| Crystal | Symmetry | Functional | Hole polaron mass [m_e] |
|---|---|---|---|
| BGO (bismuth germanate) | - | DFT (r2SCAN) | 8.6 |
| Ga3 N4 Sc1 | Cm | DFT (r2SCAN) | 2.7 |
| Ge1 In2 O6 Zn1 | R3 | DFT (r2SCAN) | 7.2 |
| Cu1 Se1 Sr1 Te2 Y1 | Cmcm | r²SCAN+rVV10 and r²SCAN | 0.60 |
| Na4P2S6 | C2/m | DFT (r2SCAN) | 5.2 |
| BiCdO2Cl | P21/m | r²SCAN+rVV10 and r²SCAN | 6.1 |
| cubic magnesium germanide | - | DFT (r2SCAN) | 0.37 |
| chalcopyrite silver gallium selenide | - | r²SCAN+rVV10 and r²SCAN | 0.40 |
| Ga1 N1 O1 Zn1 | Pmc2$_1$ | DFT (r2SCAN) | 2.3 |
| chalcopyrite lithium gallium telluride | I$\bar{4}$2d | r²SCAN+rVV10 and r²SCAN | 0.49 |
| Cs2Zn3S4 | Ibam | r²SCAN+rVV10 and r²SCAN | 3.2 |
| HoAG (Ho$_3$Al$_5$O$_{12}$) | - | DFT (r2SCAN) | 9.7 |